Computed values

D022 Ni3V was studied in DFT-HSE06 (remark: not checked against measurements; this method has a lower state, which isn't used), where its areal ballistic conductance for transport normal to the (001) plane equals 0.563 ×10¹⁵ S/m², its areal ballistic conductance for transport normal to the (100) plane equals 0.593 ×10¹⁵ S/m², its areal ballistic conductance for transport normal to the (110) plane equals 0.637 ×10¹⁵ S/m², its areal ballistic conductance for transport normal to the (101) plane equals 0.586 ×10¹⁵ S/m², its areal ballistic conductance for transport normal to the (111) plane equals 0.629 ×10¹⁵ S/m² and its average Sharvin conductance per unit area over all plane orientations equals 0.602 ×10¹⁵ S/m².

Within r2SCAN on HSE06 geometries, N_C-V_C in 4H-CSi (4H polytype, charge 0, spin 1/2, on the hexagonal site of C and the quasi-cubic site of C, about Cs symmetry, nucleus: N with 3 Si at 1.79 to 1.80 Å, part of the defect, 3.62 Å from the atom with the most spin) is found to have a ¹⁴N nuclear quadrupole coupling constant of -1.82 MHz and a site spin magnetisation (Voronoi-cell integration) of -0.005 electrons.

Cu GB diffusion in fcc Au (along the Σ7 (321)[-111] symmetric tilt GB) was studied in RPBE (remark: the same calculation in r2SCAN missed its lab check; may depend on the cell's width), where its migration energy of the Cu interstitial or interstitialcy along [-111] equals 0.70 eV and its migration energy of the Cu interstitial or interstitialcy along [1-45] equals 0.70 eV.

interstitial O at the Si-terminated CoSi2(111)–Ta-terminated WC-type TaN(0001) coincidence boundary (solute coverage 1 atom per 0.86 nm², 7:12 coincidence cell, 10.9° rotation, TaN strained -2.2% and -2.2%) was studied in DFT-PBEsol (remark: the same calculation in r2SCAN missed its lab check; an idealized interface, with no sites tried inside the TaN; the conductor would break within itself first), where its solute-induced change in the work of separation per solute atom in the Rice-Wang model, solute on the TaN side after fracture (negative = embrittling) equals -2.90 eV.

A Cl atom (bonded to 3 Cu of the surface) of reacted SiMe2Cl2 (split into C2H6ClSi (on Cu) and Cl (on Cu)) on bare Cu(111) slab (adsorbed at an areal density of 1.14/nm²) was studied in r2SCAN on r2SCAN+rVV10 geometries (remark: other products may be lower), where its Q_Bader of Cl (ground state) equals -0.57 e, its Bader charge of Cl with the core hole (hole charge included) equals -0.04 e and its extra electrons in the adsorbate's Bader volumes with the core hole relative to the ground state (overestimate of charge transfer) equals 0.54.

dissociation of adsorbed SiH3Cl into SiH2Cl* and H* on Si-terminated NbSi2(10-12) was studied in r2SCAN+rVV10//rev-vdW-DF2 (remark: the same calculation in rev-vdW-DF2 missed its lab check), where its transition-state energy relative to the adsorbed reactant equals 0.03 eV and its transition-state energy referenced to the vapour-phase reactant equals -1.01 eV.

The reaction N-H* + LaCp3 → N-La(C5H5)2* + CpH (LaCp3 = tris(cyclopentadienyl)lanthanum) on amorphous Si3N4 with 4.3 NH2 and 4.3 NH per nm² (1.16 nm² cell, gas at 10 Pa) was studied in transition-state theory on ωB97M-V//r2SCAN+rVV10 (remark: r2SCAN+rVV10 missed its lab check on sticking probabilities; crowded by its periodic images; its edge-sharing tetrahedra may be unusually reactive; one patch of a glass that a learned potential made; the slab has a lower form), where its Arrhenius activation energy of the reaction from the adsorbed state at 250 °C equals 1.06 eV, its log10 of the forward rate constant from the adsorbed state (s⁻¹) at 250 °C equals 3.1, its log k_b (base 10, backward reaction, s⁻¹) at 250 °C equals 8.1 and its log10 of the fraction of impinging molecules that react at 250 °C equals -0.7.

wurtzite AlN containing 8.33 at.% lutetium relative to total cations ((0001) growth plane, -2% biaxial strain, disorder represented by a single quasi-random Al44Lu4N48 supercell) was studied in HSE06 on r2SCAN+rVV10 geometries (remark: this method missed its lab check), where its calculated band-gap energy (counting any defect levels) equals 5.36 eV.

Within ωB97M-V//PBE0-D3(BJ), the gas-phase reaction Si3H8 + HF → SiH(SiH3)2F + H2 (remark: not checked against measurements; the barrier from the reactants' complex may be much higher) is found to have a one-step enthalpic barrier at 298 K, measured from the isolated reactants of 128.7 kJ/mol, an activation Gibbs energy ΔG‡ at 298 K and 1 bar for a single step, with separated reactants as the zero of energy of 168 kJ/mol, an activation Gibbs energy ΔG‡ at 500 K and 1 bar for a single step, with separated reactants as the zero of energy of 197 kJ/mol and an activation Gibbs energy ΔG‡ at 700 K and 1 bar for a single step, with separated reactants as the zero of energy of 225 kJ/mol.

an unsupported (111) nanosheet comprising 8 cationic layers of c-HfO2 (Fm-3m) (clean slab with symmetry constraints) was studied in r2SCAN+rVV10 (remark: not checked against measurements; keeps its phase only while its symmetry is held), where its surface energy (mean of both faces) equals 1.34 J/m^2, its energy with respect to the bulk monoclinic (P21/c) phase equals 433.5 meV per cation, its E − E_min (E_min: lowest energy found for this film) equals 45 meV per cation and its size of the vacuum-level shift from one face to the other equals 0.00 eV.

Within B3LYP-D4/C-PCM, the fifth intermediate in the aqueous cleavage of the Si-N bond of Si(NH2)2F-NHSiH3 (a cluster model of silicon nitride) by water (helped by NH4⁺) (3 further explicit waters, etchant at 1 mol/L, associative path; at this point: adduct) is found to have a silicon–nitrogen separation along the bond to the leaving group of 1.814 angstrom.

gaseous Ga(O)Me (name: methyloxogallium) was studied in ωB97X-D3(BJ), where its net atomic charge of gallium in the Hirshfeld scheme equals 0.58 e, its net atomic charge of oxygen in the Hirshfeld scheme equals -0.54 e and its Hirshfeld charge of the methyl ligand equals -0.04 e.

Within r2SCAN with semicore states, a Zn atom (bonded to 5 O at 1.96 to 2.48 Å) in amorphous InGaZnO_x (In/Ga/Zn molar ratio 2/1/1) (no defects, quench #1) (remark: such values missed their lab check; a learned potential made the glass) is found to have a ⁶⁷Zn NQCC (C_Q) of -11.5 MHz.

Within r2SCAN+rVV10, wurtzite Zn0.67Mg0.33O doped with Sn (2.08% of cation sites), charge-compensated by cation vacancies (2.08% of cation sites) (no applied stress, one SQS realization with cell contents Zn30Mg16SnO48) (remark: not checked against measurements) is found to have a lattice constant a of 3.265 angstrom and a unit-cell edge c of 5.086 angstrom.

The reaction MoO2Cl2 → MoO2Cl* + Cl* at a full inhibitor layer of 1,3-dimethylimidazol-2-ylidene (bound by IMe → C5H7N2* + ½ H2; 3.4 per nm²), less one molecule per cell, on bare TiN(100) (1.78 nm² cell) was studied in rev-vdW-DF2//r2SCAN+rVV10 (remark: not checked against measurements; its electronic state is in doubt), where its transition-state level, with the zero of energy at the separated reactants equals -3.05 eV, its activation energy from the adsorbed state equals 1.01 eV, its change in transition-state energy on inhibition, inhibited minus uninhibited, most favourable site on each surface equals 0.20 eV and its reaction energy with the products still adsorbed, referenced to the separated reactants equals -3.30 eV.

Within DFT-r2SCAN, a W_Si center in Si (remark: may be far off, from a poor partition) is found to have a tungsten Bader net charge at a total defect charge of 0 of 0.18 e and a tungsten Bader net charge at a total defect charge of -1 of 0.06 e.